First-principles data

[DFT-r2SCAN] orthorhombic WPt in Pmma, (1 0 0) face: surface energy = 2.63 J m-2
[DFT-HSE06] orthorhombic MgBe2S3 in Cmc2_1: V/N = 16.7 Å³/atom
[DFT-r2SCAN] orthorhombic TlAuGeTe3 in Cmcm: heat of formation = -0.07 eV per atom
[DFT-r2SCAN] chalcopyrite CdSiSb2, temperature: 300: c-axis phonon thermal conductivity κ_ph at T = 300 K (Boltzmann transport equation, r²SCAN meta-GGA) = 5.75 W/m-K